DFT results

Compound, Symmetry, Functional, Result
K2Dy2PaS6, C2/m, r²SCAN+rVV10, hole effective density of states (Nv) at 300 K 8.6e+20 per cm³; energy offset ΔE to the next same-spin valence band 2.30 eV; splitting between the highest spin-up and highest spin-down valence states 2.31 eV
Ba4 Fe1 O12 Pu3, "P-1, triclinic", r²SCAN+U, hole effective density of states (Nv) at 300 K 3e+20 per cm³; energy offset ΔE to the next same-spin valence band 0.00 eV; splitting between the highest spin-up and highest spin-down valence states 0.30 eV
Cs1 F4 Mn1, "P4/n, tetragonal", r²SCAN+U, hole effective density of states (Nv) at 300 K 2.2e+20 per cm³; energy offset ΔE to the next same-spin valence band 0.39 eV; splitting between the highest spin-up and highest spin-down valence states 2.30 eV
Cl6 K1 Mg1 Mn1, "C2/c, monoclinic", r²SCAN+U+rVV10, hole effective density of states (Nv) at 300 K 2.3e+20 per cm³; energy offset ΔE to the next same-spin valence band 0.00 eV; splitting between the highest spin-up and highest spin-down valence states 0.65 eV
O14 Pu3 Rb2 Te2, "P-1, triclinic", DFT-r2SCAN, hole effective density of states (Nv) at 300 K 3.7e+20 per cm³; energy offset ΔE to the next same-spin valence band 0.22 eV; splitting between the highest spin-up and highest spin-down valence states 0.26 eV
C12H8Br2CoN4, P-1, r²SCAN+rVV10, hole effective density of states (Nv) at 300 K 1.5e+20 per cm³; energy offset ΔE to the next same-spin valence band 0.04 eV; splitting between the highest spin-up and highest spin-down valence states 0.04 eV
F6 Fr1 Tc1, "R-3m, rhombohedral", DFT-r2SCAN, hole effective density of states (Nv) at 300 K 1.1e+21 per cm³; energy offset ΔE to the next same-spin valence band 0.00 eV; splitting between the highest spin-up and highest spin-down valence states 2.64 eV
C34H32N4O8Zn2, "P-1, triclinic", r²SCAN+rVV10, hole effective density of states (Nv) at 300 K 1.9e+21 per cm³; energy separation between the two highest valence bands 0.00 eV
La2 Ni1 O6 Ru1, "R-3, rhombohedral", r²SCAN+U, hole effective density of states (Nv) at 300 K 7.6e+20 per cm³; energy offset ΔE to the next same-spin valence band 1.42 eV; splitting between the highest spin-up and highest spin-down valence states 0.42 eV
K3UPu2S6, C2/m, r²SCAN+rVV10, hole effective density of states (Nv) at 300 K 4.8e+20 per cm³; energy offset ΔE to the next same-spin valence band 0.00 eV; splitting between the highest spin-up and highest spin-down valence states 2.51 eV
Eu(BH4)2, Fdd2, DFT-r2SCAN, hole effective density of states (Nv) at 300 K 1.3e+21 per cm³; energy offset ΔE to the next same-spin valence band 0.00 eV
Ba3 Mo2 O18 P4, "P-1, triclinic", r²SCAN+U, hole effective density of states (Nv) at 300 K 3.3e+20 per cm³; energy offset ΔE to the next same-spin valence band 0.01 eV; splitting between the highest spin-up and highest spin-down valence states 1.06 eV